We ran PET-MAD-S 1.6+D3(BJ) (machine-learned potential) on trigonal Fr3HCl2 (P-3m1, #164) and found that its lowest Γ-point phonon frequency excluding acoustic modes (imaginary reported as negative) is 24.11 1/cm. When tetragonal K2SCl4I2 (I4/mmm, #139) is calculated with PET-OMat-S (machine-learned potential), the lowest Γ-point phonon frequency excluding acoustic modes (imaginary reported as negative) is -41.48 1/cm. We ran DFT (PBEsol) on Ta2FeCu (P4/mmm) and found that its lowest Γ-point phonon frequency excluding acoustic modes (imaginary reported as negative) is 94.58 1/cm. When tetragonal Ni5Fe2Nb (I4/mmm, #139) is calculated with DFT (PBEsol), the lowest Γ-point phonon frequency excluding acoustic modes (imaginary reported as negative) is 104.0 1/cm.